First-principles data

optB88-vdW//rev-vdW-DF2 predicts that the reaction (EtCp)* → cyclo[C(CHCH3)CHCHCHCH]* + H* on Ni-terminated δ-Ni2Si(100) (axes b < a < c) (remark: the same calculation in rev-vdW-DF2 missed its lab check) has an E$_{a}$ from the adsorbed reactant of 0.67 eV.

DFT-HSE06 predicts that W on Y's site in rhombohedral YOF (space group R-3m) has a ZPL for capture of a valence-band hole (initial charge state +1) of 3.50 eV, an E$_{rel}$ (h⁺ capture at q = +1) of 1.43 eV, a mean phonon energy of the q → q + 1 hole-capture transition with q = +1 of 69 meV, a Huang–Rhys factor S (lower bound, hole capture, q = +1) of 20.6, a classical energy barrier for hole capture by multiphonon emission at charge +1 of 0.75 eV and an emission peak energy for radiative hole capture in charge state +1 of 2.07 eV.

DFT-PBEsol predicts that rutile TiO2 with 2 Al for Ti and 1 O vacancy in 8 formula units (lowest arrangement found, (110) film clamped to the lattice of MoO2, space group P1) (remark: not checked against measurements) has an elastic strain energy relative to the stress-free state of 170.6 meV per formula unit, an avg. in-plane stress (tensile +, compressive −) of -5.7 GPa, an in-plane film strain due to the basal lattice mismatch (positive if tensile) of 6.54 % and an in-plane lattice-mismatch strain via c (negative if compressive) of -5.91 %.

DFT-r2SCAN predicts that CoSi2 (space group Fm-3m) (fluorite-type structure, in tension along [110], other stresses relaxed) (remark: past the first instability in r2SCAN) has a lowest normal-mode frequency of a small supercell at tensile strain ε = 15% (centre-of-mass translations omitted, negative for an unstable mode) of -0.53 THz.

r2SCAN+rVV10//rev-vdW-DF2 gives Cl atom adsorbed on the Al/Sc-terminated (111) surface of Al$_{3}$Sc (remark: the same calculation in rev-vdW-DF2 missed its lab check) an energy of adsorption (negative = exothermic) of -4.07 eV and an energy of formation from HCl(g) and H$_{2}$(g) of -1.80 eV.

r2SCAN+rVV10 gives the band of the bend of OH bonded to two Al (the 3rd highest in wavenumber of 4 such; 2 modes per cell) at the reacting site before the step O-H* + SiMe3Cl → O-SiMe3* + HCl on hydroxylated α-Al$_{2}$O$_{3}$(0001) slab bearing 15.3 bridging OH per square nanometer of surface (1.4 nm² cell) (remark: such values missed their lab check in r2SCAN+rVV10; less sure, as it couples to atoms that were held) an intensity-weighted band center in the harmonic approximation of 807 cm⁻¹ and a harmonic frequency ω of the deuterated analog (D for H) of 637 cm⁻¹.

r2SCAN-D4/SMD//B3LYP-D4 gives the oxidation of the Ge–Si bond in the SiGe cluster model GeF$_{3}$-SiH$_{3}$ by H$_{2}$O$_{2}$ in aqueous solution (3 further explicit waters, etchant at 1 mol/L, an alternative to the lowest path found, multistep oxidation) (remark: this method missed its lab check; rough, as a constrained structure stands in for a saddle; ωB97M-V's barriers for Ge and SiGe are far above those from measured etch rates) an activation free energy at 25 °C (largest rise from the reactants or any earlier minimum) of 30.0 kJ/mol.

r2SCAN-D4//ωB97X-D3(BJ) gives the gas-phase EI fragmentation pathway Y(SH)$_{2}$ + e⁻ → [Y(SH)]⁺ + SH + 2e⁻ (remark: not checked against measurements) a thermochemical threshold at 0 K of 9.85 eV.

PBE0-D3(BJ)//ωB97X-D3(BJ) gives the gas-phase ion-pair formation e⁻ + BCl3(AsH3) → BCl3⁻ + AsH3⁺ + e⁻ (remark: not checked against measurements) a thermochemical threshold at 0 K of 9.16 eV.

RPBE on r2SCAN geometries predicts that solute Al atoms in W (space group Pm-3n, No. 223) (remark: the same calculation in r2SCAN missed its lab check on differences between solutes) has an equilibrium E$_{a}$ for diffusion via vacancies, from the ground-state site of 6.05 eV.

harmonic transition-state theory on RPBE//rev-vdW-DF2 predicts that the bond scission of adsorbed Mo(CO)$_{2}$ that gives Mo(CO)* and CO* on the Si-terminated (110) surface of Mo$_{3}$Si (remark: no saddle, as the path falls straight to the products) has a log10 of the forward rate coefficient in s⁻¹ at 200 °C of 6.2, a log10 of the forward rate coefficient in s⁻¹ at 300 °C of 7.3, a log10 of the forward rate coefficient in s⁻¹ at 400 °C of 8.0 and a 300 °C reverse rate constant per site at unit coverages, log10(k/s⁻¹) of 8.2.

DFT-r2SCAN predicts that an O atom (bonded to 1 In and 3 Zn; 3.43 Å from the defect) at interstitial H (charge -1; as H on metal; nearest metals In at 1.7 Å, Ga at 2.6 Å, Zn at 2.7 Å, Ga at 2.8 Å and Zn at 3.1 Å) in amorphous multicomponent oxide with In, Ga and Zn cations in a mole ratio of 2:1:3 (remark: not checked against measurements; a learned potential made the glass; usually not the lowest form at this charge; includes a lasting rearrangement of the glass; without the cell's charged background, about 0.2 eV higher per unit of positive charge; with the core hole its sign may differ) has an initial-state O 1s core-level binding energy shift relative to the O average in the defect-free film of -0.05 eV and an initial-state contribution to the O 1s binding energy shift, referenced to the same atom with no defect present of -0.04 eV.

r2SCAN + T-matrix and Boltzmann transport gives Sb substituting for As in cubic AsB (space group F-43m, No. 216) (neutral, 1e20 defects/cm³) (remark: this method missed its lab check) an avg. phonon-defect scattering rate (ΔIFC only, f = 1.5 THz) of 0.0053 ns⁻¹, an avg. phonon-defect scattering rate (ΔIFC only, f = 2 THz) of 0.019 ns⁻¹, an avg. phonon-defect scattering rate (ΔIFC only, f = 3 THz) of 0.17 ns⁻¹, an avg. phonon-defect scattering rate (ΔIFC only, f = 4 THz) of 1.6 ns⁻¹, an avg. phonon-defect scattering rate (ΔIFC only, f = 6 THz) of 6.3 ns⁻¹ and an avg. phonon-defect scattering rate (ΔIFC only, f = 8 THz) of 4.2 ns⁻¹.

PBE0-D3(BJ) gives the gas-phase reaction AlCl2(NEtMe) → AlHCl2 + MeN=CHMe a modulus of the imaginary harmonic frequency of the transition structure of 647 cm⁻¹, a length of the C-H bond being cleaved at the first-order saddle point of 1.686 Å, a length of the Al-N bond being cleaved at the first-order saddle point of 1.899 Å and an interatomic distance between aluminum and hydrogen in the transition state, for the bond that forms of 1.705 Å.

r2SCAN-D4//ωB97X-D3(BJ) gives a gas-phase ligand-exchange intermediate (reactants Rh(CH2CHCH2)3 + AlCl3, products Rh(CH2CHCH2)2Cl + Al(CH2CHCH2)Cl2) (singlet, both breaking and forming bonds present) (remark: not checked against measurements) a H − H(separated reactants) at 298 K of -93.8 kJ/mol.

r2SCAN on r2SCAN+rVV10 geometries gives intact adsorbed MeOH on clean anatase TiO$_{2}$(101) surface (coverage 0.86 per nm²) a vacuum-level shift upon adsorption (vs. the adsorbate-free surface) of -0.63 eV.